First-principles data

With r²SCAN, we obtain for Sr3Y2Si3 in C2/c, no. 15 a volume of 32.4 Å³/atom.

With r²SCAN, we obtain for Ti2Zn3Si in Fmmm a volume of 14.8 Å³/atom.